Within r2SCAN+rVV10, HfGe2F8 (C2/m) is found to have a monolayer EA of 1.65 eV, a geometric thickness of one layer (without vdW radii) of 2.80 Å, an interlayer spacing in the crystal of 4.94 Å and a shortest interlayer contact of 2.95 Å.